Simulation summary

Calculations on SnO2 (P42/mnm) doped on the O site at an atomic ratio I/(I + O) = 1.04% (5.7×10²⁰ cm⁻³) (periodic array of neutral dopants, at the undoped r2SCAN lattice, a competing form, site symmetry mm2) with DFT (r2SCAN) (remark: not checked against measurements) yield an energy relative to the preferred form with site symmetry m of 0.14 eV, a mean NN distance d_NN of I of 2.538 Å, a min. NN distance of I of 2.485 Å, a maximum nearest-neighbour distance of I of 2.565 Å and a displacement of the I atom from its ideal lattice site of 0.11 Å.